Q: What does PBEsol give for W2In2BC (space group No. 38) (constrained to the W2Al2BC lattice)?
A: The DOS near EF (about ±0.2 eV) is 0.353 states/eV per atom.

Task: estimate the vdW-DF result for Mn6GaSn (space group No. 187) (in the ferromagnetic phase).
Answer: DOS near EF (about ±0.2 eV) 1.345 states/eV per atom, spin polarization near EF 39.73 % and largest single-site spin moment (m_max) 1.587 Bohr magnetons

Q: What does PBE+U give for PrPd2Sb2 (space group I4/mmm) (on the lattice of PrNi2Sb2)?
A: The DOS near EF (about ±0.2 eV) is 0.929 states/eV per atom, the spin polarization near EF is 66.93 % and the largest single-site spin moment (m_max) is 2.301 Bohr magnetons.

Q: What does BLYP give for W2MoN3 (space group Amm2) (+1.5% biaxial strain in the (010) plane)?
A: The DOS near EF (about ±0.2 eV) is 0.606 states/eV per atom, the strain energy is 10.13 meV atom⁻¹ and the mean in-plane stress (negative in compression) is 9.582 GPa.

Task: estimate the PBE result for Cd5STe4 (space group I4/mmm).
Answer: DOS near EF (about ±0.2 eV) 0.333 states/eV per atom

Task: estimate the LDA result for CaAl2Ge2 (space group No. 164) (-0.8% strain applied along the [0001] axis).
Answer: DOS near EF (about ±0.2 eV) 0.126 states/eV per atom, strain energy 0.349 meV atom⁻¹ and uniaxial tensile stress (negative in compression) -0.736 GPa

Q: What does PBEsol give for ZrTiNbN3 (space group No. 44)?
A: The DOS near EF (about ±0.2 eV) is 0.405 states/eV per atom.

Q: What does PBEsol give for La2PtSi6 (space group No. 38) ((001) plane strained biaxially by -0.8%)?
A: The DOS near EF (about ±0.2 eV) is 0.356 states/eV per atom, the strain energy is 1.420 meV atom⁻¹ and the mean in-plane stress (negative in compression) is -1.432 GPa.

Task: estimate the PBEsol result for IrPtSi2 (space group Pmn21).
Answer: DOS near EF (about ±0.2 eV) 0.131 states/eV per atom

Q: What does PBE give for Ga4N3As (space group No. 38) (at a pressure of 1.5 GPa)?
A: The DOS near EF (about ±0.2 eV) is 0.088 states/eV per atom.

Q: What does revPBE give for Ti4HgPbC2 (space group No. 187)?
A: The DOS near EF (about ±0.2 eV) is 0.392 states/eV per atom.

Task: estimate the revPBE+D3(BJ) result for KNaBr3 (space group No. 167).
Answer: DOS near EF (about ±0.2 eV) 1.272 states/eV per atom

Task: estimate the LDA result for TaNb2C3 (space group No. 71) (constrained to the TaNb2N3 lattice).
Answer: DOS near EF (about ±0.2 eV) 0.323 states/eV per atom

Q: What does PBE give for LiAgH3 (space group No. 161)?
A: The DOS near EF (about ±0.2 eV) is 0.112 states/eV per atom.

Q: What does r2SCAN give for Fe4Ni (space group No. 166) (at a pressure of 6 GPa)?
A: The DOS near EF (about ±0.2 eV) is 0.833 states/eV per atom, the spin polarization near EF is -68.84 % and the largest single-site spin moment (m_max) is 2.890 Bohr magnetons.

Task: estimate the WC result for Li3Ga (space group No. 225).
Answer: DOS near EF (about ±0.2 eV) 0.389 states/eV per atom and Fermi-surface average of vF 8.214 10⁵ m/s

Task: estimate the revTPSS result for In2Ga2SeTe3 (space group Pmm2) (at 4.5 GPa).
Answer: DOS near EF (about ±0.2 eV) 0.374 states/eV per atom

Task: estimate the r2SCAN result for Ag2CuGe (space group P3m1) (at 5 GPa) (remark: doubtful: the k-mesh, or the interpolation on it, may be too coarse).
Answer: DOS near EF (about ±0.2 eV) 0.306 states/eV per atom and Fermi-surface average of vF 9.430 10⁵ m/s

Q: What does WC give for B2 ScRu (space group No. 221) (at a pressure of 8 GPa)?
A: The DOS near EF (about ±0.2 eV) is 0.818 states/eV per atom and the Fermi-surface average of vF is 5.669 10⁵ m/s.

Q: What does PBE+rVV10L give for ZrSi3Ge4 (space group No. 8)?
A: The DOS near EF (about ±0.2 eV) is 0.228 states/eV per atom.

Q: What does WC give for B2 rhodium aluminide (at a pressure of 3 GPa)?
A: The DOS near EF (about ±0.2 eV) is 0.262 states/eV per atom and the Fermi-surface average of vF is 5.791 10⁵ m/s.

Q: What does AM05 give for Zr3Ag3Au2 (space group No. 25)?
A: The DOS near EF (about ±0.2 eV) is 0.596 states/eV per atom.

Task: estimate the LDA result for Co2FeAl (space group No. 65) (remark: doubtful).
Answer: DOS near EF (about ±0.2 eV) 0.309 states/eV per atom and spin polarization near EF 34.46 %

Q: What does r2SCAN give for B2NAs (space group No. 164)?
A: The DOS near EF (about ±0.2 eV) is 0.093 states/eV per atom.

Q: What does PBE give for TaTiS2Se2 (space group No. 187)?
A: The DOS near EF (about ±0.2 eV) is 0.481 states/eV per atom.

Q: What does PBE give for Heusler Ni2CuSn?
A: The DOS near EF (about ±0.2 eV) is 0.563 states/eV per atom and the Fermi-surface average of vF is 6.061 10⁵ m/s.

Task: estimate the rVV10 result for Ti2PtPdSi4 (space group No. 6) ((100) plane strained biaxially by -2.4%).
Answer: DOS near EF (about ±0.2 eV) 0.514 states/eV per atom, strain energy 4.956 meV atom⁻¹ and mean in-plane stress (negative in compression) -2.231 GPa

Task: estimate the r2SCAN result for Sc2TiAlO6 (space group No. 123).
Answer: DOS near EF (about ±0.2 eV) 0.447 states/eV per atom

Q: What does PBE give for MnFePtNi (space group No. 47)?
A: The DOS near EF (about ±0.2 eV) is 1.021 states/eV per atom, the Fermi-surface average of vF is 3.058 10⁵ m/s, the spin polarization near EF is -49.86 % and the largest single-site spin moment (m_max) is 3.329 Bohr magnetons.

Q: What does PBE give for nickel monoaluminide (space group No. 198) (constrained to the NiSi lattice)?
A: The DOS near EF (about ±0.2 eV) is 0.282 states/eV per atom.

Q: What does RPBE give for PtPb (space group No. 194)?
A: The DOS near EF (about ±0.2 eV) is 0.494 states/eV per atom and the Fermi-surface average of vF is 7.904 10⁵ m/s.

Task: estimate the rSCAN result for PtAgCu2 (space group No. 166) (constrained to the NiAgCu2 lattice).
Answer: DOS near EF (about ±0.2 eV) 0.284 states/eV per atom and Fermi-surface average of vF 10.22 10⁵ m/s